DFT results

r²SCAN+U+rVV10 run on Br8ClMo2 [C2/m] finished: nearest neighbours (Mo–Br) = 2.42 Å, nearest neighbours (Mo–Cl) = 2.49 Å
r²SCAN+rVV10 run on La2IrTe [R3m] finished: plasma frequency = 2.69 eV, rms Fermi velocity = 3.23 ×10⁵ m/s, resistivity times mean free path = 23.1 ×10⁻¹⁶ Ω m², lowest plasma frequency = 2.68 eV, highest plasma frequency = 2.73 eV, resistivity times mean free path along best axis = 22.7 ×10⁻¹⁶ Ω m²